Calculated properties

Pt2Si [I4/mmm] (pure shear stress on the (011) plane in the [100] direction) was studied in r2SCAN, where its bond distance r_Pt–Si (bond with the largest elongation, shear strain 0%) equals 2.471 Å, its bond distance r_Pt–Si (bond with the largest elongation, shear strain 1.4%) equals 2.485 Å, its bond distance r_Pt–Si (bond with the largest elongation, shear strain 3.5%) equals 2.508 Å, its bond distance r_Pt–Si (bond with the largest elongation, shear strain 5.2%) equals 2.528 Å, its bond distance r_Pt–Si (bond with the largest elongation, shear strain 6.1%) equals 2.538 Å and its bond distance r_Pt–Si (bond with the largest elongation, shear strain 7%) equals 2.548 Å.